Calculated properties

[r2SCAN+rVV10] polar o-Hf₀.₅Zr₀.₅O₂ with 6.25% of the cations replaced by Al and 1.56% of the O sites left vacant as compensation, (111) film with εxx = εyy = -1% in the film plane, one Hf₁₅Zr₁₅Al₂O₆₃ SQS supercell, homogeneous reversal via space group Pbcm, O atoms traversing the cation planes (remark: not checked against measurements): energy barrier to polarisation reversal, ΔEb = 135.3 meV per formula unit, ΔE(reversed − initial), same dopant site occupancy = 11.1 meV per formula unit, ferroelectric polarization Ps along c, half of the total reversal 2P_s = 72.2 μC/cm², out-of-plane spontaneous polarization = 42.7 μC/cm²
[GGA-PBEsol] hexagonal wurtzite Al₀.₆₇Sc₀.₃₃N having Zn on 6.25% of its cation sites and compensating vacancies on 2.08% of its N sites, zero external stress, single Al₂₉Sc₁₆Zn₃N₄₇ SQS cell, lowest-lying free (unconstrained) switching path found, 48-f.u. cell (remark: not checked against measurements): energy barrier to polarisation reversal, ΔEb = 59.4 meV per formula unit
[GGA-PBEsol] wurtzite AlN containing 8.33 at.% lutetium relative to total cations, biaxially strained (-2%) (0001) film, single Al₄₄Lu₄N₄₈ SQS, coherent polarization reversal through the layered hexagonal phase (remark: not checked against measurements): energy barrier to polarisation reversal, ΔEb = 525.4 meV per formula unit, ΔE(reversed − initial), same dopant site occupancy = 0.2 meV per formula unit, ferroelectric polarization Ps along c, half of the total reversal 2P_s = 137.6 μC/cm²
[HSE06 on r2SCAN+rVV10 geometries] polar orthorhombic (Pca21) HfO2 with Sc on 6.25% of the cation sites and compensating vacancies on 1.56% of the O sites, (001) film at -3% biaxial strain, one quasi-random Hf30Sc2O63 cell, uniform polarization reversal through the tetragonal structure (remark: not checked against measurements): energy barrier to polarisation reversal, ΔEb = 60.3 meV per formula unit
[GGA-PBEsol] wurtzite GaN containing 8.33 at.% boron relative to total cations, (0001) film, in-plane biaxial strain +1%, a single quasi-random Ga₄₄B₄N₄₈ configuration, best (lowest) unconstrained path found for reversing P in 48 f.u. (remark: not checked against measurements): energy barrier to polarisation reversal, ΔEb = 108.2 meV per formula unit
[GGA-PBEsol] ZrO₂ in the polar orthorhombic Pca2_1 structure doped with Sn at 6.25% of cation sites and containing uncompensated O vacancies at 1.56% of O sites, stress-free, single Zr₃₀Sn₂O₆₃ special quasirandom structure, collective polarization reversal through the nonpolar tetragonal intermediate (remark: not checked against measurements): energy barrier to polarisation reversal, ΔEb = 38.4 meV per formula unit, ΔE(reversed − initial), same dopant site occupancy = 26.5 meV per formula unit, ferroelectric polarization Ps along c, half of the total reversal 2P_s = 48.4 μC/cm²
[r2SCAN+rVV10] aluminum-substituted HfO₂ in the polar oIII phase (Pca2_1, 12.5 cat.% dopant aggregated on neighboring cation sites, compensated by V_O on 3.12% of the O sublattice), zero stress, Hf₂₈Al₄O₆₂ supercell, homogeneous switching with the polar and spacer layers exchanging roles (remark: not checked against measurements): energy barrier to polarisation reversal, ΔEb = 68.3 meV per formula unit, ΔE(reversed − initial), same dopant site occupancy = 36.9 meV per formula unit, ferroelectric polarization Ps along c, half of the total reversal 2P_s = 43.6 μC/cm²
[r²SCAN] cerium-doped Hf₀.₂₅Zr₀.₇₅O₂ in the polar Pca2_1 phase, Ce on 3.12% of cation sites, zero external stress, single Zr₂₄Hf₇CeO₆₄ SQS cell, lowest-lying free (unconstrained) switching path found, 32-f.u. cell (remark: not checked against measurements; its saddle is one of uniform reversal): energy barrier to polarisation reversal, ΔEb = 42.9 meV per formula unit
[DFT-LDA] wurtzite AlN containing 41.7 at.% scandium relative to total cations, biaxially strained (-2%) (0001) film, single Al₂₈Sc₂₀N₄₈ SQS, coherent polarization reversal through the layered hexagonal phase (remark: not checked against measurements): energy barrier to polarisation reversal, ΔEb = 231.1 meV per formula unit, ΔE(reversed − initial), same dopant site occupancy = -2.7 meV per formula unit
[HSE06 on r2SCAN+rVV10 geometries] polar o-HfO₂ with 3.12% of the cations replaced by Mg and 1.56% of the O sites left vacant as compensation, (111) epitaxial film, biaxial strain of -1%, alloy modelled by one Hf₃₁MgO₆₃ SQS, spatially uniform switching where the spacer layers turn polar and the polar layers turn into spacers (remark: not checked against measurements; may be too low, as this method's own top may lie elsewhere; another path to the same state is lower): energy barrier to polarisation reversal, ΔEb = 57.6 meV per formula unit
[DFT-LDA] noncentrosymmetric orthorhombic Pca2₁ polymorph of ZrO₂, (001) film at 0% in-plane biaxial strain, single-domain switching, polar and nonpolar (spacer) layers trading places (remark: not checked against measurements): energy barrier to polarisation reversal, ΔEb = 42.1 meV per formula unit, ferroelectric polarization Ps along c, half of the total reversal 2P_s = 56.4 μC/cm²
[r²SCAN] wurtzite Ga0.75Sc0.25N with La on 2.08% of the cation sites, stress-free, one quasi-random Ga35Sc12LaN48 cell, lowest unconstrained path found for polarization reversal in 48 formula units (remark: not checked against measurements): energy barrier to polarisation reversal, ΔEb = 90.8 meV per formula unit
[r²SCAN] wurtzite AlN with B on 4.17% of the cation sites, (0001) film at -3% biaxial strain, one quasi-random Al46B2N48 cell, lowest unconstrained path found for polarization reversal in 48 formula units (remark: not checked against measurements): energy barrier to polarisation reversal, ΔEb = 93.6 meV per formula unit
[r2SCAN+rVV10] polar orthorhombic (Pca21) HfO2, (001) film at 0% biaxial strain, lowest unconstrained path found for polarization reversal in 32 formula units (remark: not checked against measurements): energy barrier to polarisation reversal, ΔEb = 38.2 meV per formula unit
[GGA-PBEsol] polar orthorhombic (Pca21) Hf₀.₅Zr₀.₅O₂ with Ta on 6.25% of the cation sites and N on 3.12% of the anion sites, zero external stress, single Hf₁₅Zr₁₅Ta₂O₆₂N₂ SQS cell, lowest-lying free (unconstrained) switching path found, 32-f.u. cell (remark: not checked against measurements): energy barrier to polarisation reversal, ΔEb = 55.9 meV per formula unit
[DFT-LDA] polar orthorhombic (Pca21) Hf0.5Zr0.5O2 with Nb on 12.5% of the cation sites and compensating vacancies on 3.12% of the cation sites, stress-free, one quasi-random Zr14Hf13Nb4O64 cell, uniform polarization reversal with the polar and spacer layers swapping roles (remark: not checked against measurements): energy barrier to polarisation reversal, ΔEb = 59.4 meV per formula unit, ΔE(reversed − initial), same dopant site occupancy = 7.8 meV per formula unit, ferroelectric polarization Ps along c, half of the total reversal 2P_s = 59.9 μC/cm²
[DFT-LDA] Mo-substituted orthorhombic Pca2_1 Hf₀.₅Zr₀.₅O₂ (Mo on 12.5% of cation sites) compensated by vacancies on 6.25% of cation sites, stress-free, single Zr₁₄Hf₁₂Mo₄O₆₄ special quasirandom structure, collective polarization reversal through the nonpolar tetragonal intermediate (remark: not checked against measurements; the tetragonal structure is distorted): energy barrier to polarisation reversal, ΔEb = 51.2 meV per formula unit, ΔE(reversed − initial), same dopant site occupancy = 16.5 meV per formula unit, ferroelectric polarization Ps along c, half of the total reversal 2P_s = 51.5 μC/cm²
[DFT-LDA] wurtzite ZnO containing 4.17 at.% beryllium relative to total cations, zero external stress, single Zn₄₆Be₂O₄₈ SQS cell, lowest-lying free (unconstrained) switching path found, 48-f.u. cell (remark: not checked against measurements): energy barrier to polarisation reversal, ΔEb = 62.3 meV per formula unit
[r²SCAN] polar orthorhombic (Pca21) Hf0.5Zr0.5O2 with Gd on 3.12% of the cation sites, Ga on 3.12% of the cation sites and compensating vacancies on 1.56% of the O sites, stress-free, one quasi-random Hf15Zr15GdGaO63 cell, uniform polarization reversal with oxygen crossing the cation planes, through Pbcm (remark: not checked against measurements): energy barrier to polarisation reversal, ΔEb = 146.7 meV per formula unit, ΔE(reversed − initial), same dopant site occupancy = 6.5 meV per formula unit, ferroelectric polarization Ps along c, half of the total reversal 2P_s = 69.2 μC/cm²
[HSE06 on r2SCAN+rVV10 geometries] polar o-HfO₂ with 3.12% of the cations replaced by Ba and 1.56% of the O sites left vacant as compensation, (001) epitaxial film, biaxial strain of 0%, alloy modelled by one Hf₃₁BaO₆₃ SQS, spatially uniform switching where the spacer layers turn polar and the polar layers turn into spacers (remark: not checked against measurements): energy barrier to polarisation reversal, ΔEb = 47.4 meV per formula unit
[DFT-LDA] hexagonal wurtzite Al₀.₆₇Sc₀.₃₃N having Zn on 18.8% of its cation sites and compensating vacancies on 6.25% of its N sites, zero external stress, single Al₂₃Sc₁₆Zn₉N₄₅ SQS cell, lowest-lying free (unconstrained) switching path found, 48-f.u. cell (remark: not checked against measurements): energy barrier to polarisation reversal, ΔEb = 14.6 meV per formula unit
[DFT-LDA] polar orthorhombic (Pca21) Hf₀.₅Zr₀.₅O₂ with V on 6.25% of the cation sites and N on 3.12% of the anion sites, zero external stress, single Hf₁₅Zr₁₅V₂O₆₂N₂ SQS cell, lowest-lying free (unconstrained) switching path found, 32-f.u. cell (remark: not checked against measurements): energy barrier to polarisation reversal, ΔEb = 46.4 meV per formula unit
[r²SCAN] polar orthorhombic (Pca21) HfO₂ with Y on 12.5% of the cation sites and F on 6.25% of the anion sites, stress-free, single Hf₂₈Y₄O₆₀F₄ special quasirandom structure, collective polarization reversal through the nonpolar tetragonal intermediate (remark: not checked against measurements): energy barrier to polarisation reversal, ΔEb = 84.2 meV per formula unit, ΔE(reversed − initial), same dopant site occupancy = 26.2 meV per formula unit, ferroelectric polarization Ps along c, half of the total reversal 2P_s = 46.5 μC/cm²
[HSE06 on r2SCAN+rVV10 geometries] polar orthorhombic (Pca21) ZrO2 with Y on 6.25% of the cation sites and compensating vacancies on 1.56% of the O sites, (111) film at -3% biaxial strain, one quasi-random Zr30Y2O63 cell, uniform polarization reversal with oxygen crossing the cation planes, through Pbcm (remark: not checked against measurements): energy barrier to polarisation reversal, ΔEb = 146.2 meV per formula unit
[HSE06 on r2SCAN+rVV10 geometries] polar orthorhombic (Pca21) Hf0.5Zr0.5O2 with Sc on 12.5% of the cation sites and Ta on 12.5% of the cation sites, stress-free, one quasi-random Hf12Zr12Sc4Ta4O64 cell, uniform polarization reversal with oxygen crossing the cation planes, through Pbcm (remark: not checked against measurements): energy barrier to polarisation reversal, ΔEb = 170.1 meV per formula unit
[r2SCAN+rVV10] polar orthorhombic (Pca21) HfO2 with Al on 6.25% of the cation sites, Ce on 3.12% of the cation sites and compensating vacancies on 1.56% of the O sites, stress-free, one quasi-random Hf29Al2CeO63 cell, lowest unconstrained path found for polarization reversal in 32 formula units (remark: not checked against measurements): energy barrier to polarisation reversal, ΔEb = 41.7 meV per formula unit
[DFT-LDA] cerium-doped HfO₂ in the polar Pca2_1 phase, Ce on 6.25% of cation sites, (001) epitaxial film, biaxial strain of 0%, alloy modelled by one Hf₃₀Ce₂O₆₄ SQS, spatially uniform switching where the spacer layers turn polar and the polar layers turn into spacers (remark: not checked against measurements): energy barrier to polarisation reversal, ΔEb = 66.6 meV per formula unit, ΔE(reversed − initial), same dopant site occupancy = 0.0 meV per formula unit, ferroelectric polarization Ps along c, half of the total reversal 2P_s = 53.9 μC/cm²
[DFT-LDA] cation-deficient wurtzite GaN with 2.08% of cation sites vacant to compensate Zr on 6.25% of cation sites, zero external stress, single Ga₄₄Zr₃N₄₈ SQS cell, lowest-lying free (unconstrained) switching path found, 48-f.u. cell (remark: not checked against measurements): energy barrier to polarisation reversal, ΔEb = 103.3 meV per formula unit
[r2SCAN+rVV10] wurtzite AlN containing 33.3 at.% lutetium relative to total cations, (0001) film, in-plane biaxial strain -1%, a single quasi-random Al₃₂Lu₁₆N₄₈ configuration, best (lowest) unconstrained path found for reversing P in 48 f.u. (remark: not checked against measurements): energy barrier to polarisation reversal, ΔEb = 53.4 meV per formula unit
[r2SCAN+rVV10] polar orthorhombic (Pca21) Hf0.5Zr0.5O2 with Sb on 12.5% of the cation sites and compensating vacancies on 3.12% of the O sites, stress-free, one quasi-random Hf14Zr14Sb4O62 cell, uniform polarization reversal through the tetragonal structure (remark: not checked against measurements): energy barrier to polarisation reversal, ΔEb = 49.5 meV per formula unit, ΔE(reversed − initial), same dopant site occupancy = 27.2 meV per formula unit, ferroelectric polarization Ps along c, half of the total reversal 2P_s = 37.2 μC/cm²
[r²SCAN] polar orthorhombic (Pca21) ZrO2 with Nb on 12.5% of the cation sites and N on 6.25% of the anion sites, stress-free, one quasi-random Zr28Nb4O60N4 cell, lowest unconstrained path found for polarization reversal in 32 formula units (remark: not checked against measurements): energy barrier to polarisation reversal, ΔEb = 33.7 meV per formula unit
[DFT-LDA] polar orthorhombic (Pca21) Hf0.5Zr0.5O2 with La on 12.5% of the cation sites and Nb on 12.5% of the cation sites, stress-free, one quasi-random Hf12Zr12La4Nb4O64 cell, uniform polarization reversal with the polar and spacer layers swapping roles (remark: not checked against measurements): energy barrier to polarisation reversal, ΔEb = 18.8 meV per formula unit, ΔE(reversed − initial), same dopant site occupancy = -12.8 meV per formula unit, ferroelectric polarization Ps along c, half of the total reversal 2P_s = 52.8 μC/cm²